{"formula": "LiFePO4", "sg": "I-4, tetragonal", "case": "without spin polarization", "xc": "PBEsol+U", "total energy with respect to the ferromagnetically initialised solution [meV per Fe atom]": 3124}